DFT results

HSE06 predicts that a vacant Si site near the interface between a pseudomorphic Si0.5Ge0.5 layer and its Si(001) substrate (4.8 Å from interface 1 into the Si, bonded to 4 Si atoms) (remark: one site in one model; shallow levels aren't counted) has a stable charge with the Fermi level at the VBM of Si0.5Ge0.5 of 0.00 e and a stable charge with the Fermi level at the CBM of Si0.5Ge0.5 of -2 e.